First-principles data

compound & case & theory & remark & core-level C 1s binding energy (from the Fermi level, calibrated to one measured line) [eV] \\
\hline
O-precovered Ru(0001) (0.25 ML, hcp sites, 2×2) & C atom (bonded to 3 H and N; one of 2 alike) of intact adsorbed 1,3-dimethylimidazol-2-ylidene, adsorbate coverage of 0.99 per nm² & r2SCAN ΔSCF on r2SCAN+rVV10 geometries & its lab check passed, but had no case like this; a bond of the surface opens & 286.22 \\